Simulation summary

r²SCAN gives half-Heusler ScPdSb (T = 300 K) a cubic forces at classical thermal displacements percent of harmonic of 16, a four phonon percent of heat carrying phonons scattering of 6 and a tunnelling percent of conductivity of 0.00.
r²SCAN gives La3AlVS7 (P63) (at 300 K) a cubic forces at classical thermal displacements percent of harmonic of 17, a four phonon percent of heat carrying phonons scattering of 3 and a tunnelling percent of conductivity of 8.
r²SCAN predicts that Ho3TaO7 (C2221) (at 300 K) has a cubic forces at classical thermal displacements percent of harmonic of 14, a four phonon percent of heat carrying phonons scattering of 17 and a tunnelling percent of conductivity of 24.
r2SCAN+rVV10 gives KAuSe2 (No. 127) (T = 300 K) a cubic forces at classical thermal displacements percent of harmonic of 20, a four phonon percent of heat carrying phonons scattering of 13 and a tunnelling percent of conductivity of 2.
r²SCAN gives Bi2CuO4 (No. 108) (T = 600 K) a cubic forces at classical thermal displacements percent of harmonic of 23, a four phonon percent of heat carrying phonons scattering of 10 and a tunnelling percent of conductivity of 15.
r²SCAN gives ZnMoN2 (No. 186) (T = 600 K) a cubic forces at classical thermal displacements percent of harmonic of 16, a four phonon percent of heat carrying phonons scattering of 16 and a tunnelling percent of conductivity of 3.
r²SCAN gives Ba2CuZnO2Se2 (No. 156) (T = 300 K) a cubic forces at classical thermal displacements percent of harmonic of 25, a four phonon percent of heat carrying phonons scattering of 10 and a tunnelling percent of conductivity of 4.
r²SCAN gives Na2ZrGe2O7 (P-1) (at 300 K) a cubic forces at classical thermal displacements percent of harmonic of 16, a four phonon percent of heat carrying phonons scattering of 24 and a tunnelling percent of conductivity of 38.
r2SCAN+U gives Cr2VMoO6 (No. 146) (T = 600 K) a cubic forces at classical thermal displacements percent of harmonic of 21, a four phonon percent of heat carrying phonons scattering of 4 and a tunnelling percent of conductivity of 6.
r2SCAN+rVV10 predicts that Cs6K3AlSb4 (No. 194) (T = 300 K) has a cubic forces at classical thermal displacements percent of harmonic of 27, a four phonon percent of heat carrying phonons scattering of 15 and a tunnelling percent of conductivity of 21.
r2SCAN+U gives SrVO(PO4) (No. 15) (T = 600 K) a cubic forces at classical thermal displacements percent of harmonic of 21, a four phonon percent of heat carrying phonons scattering of 12 and a tunnelling percent of conductivity of 24.
r2SCAN+rVV10 gives Sr6P3N (No. 148) (T = 600 K) a cubic forces at classical thermal displacements percent of harmonic of 25, a four phonon percent of heat carrying phonons scattering of 12 and a tunnelling percent of conductivity of 22.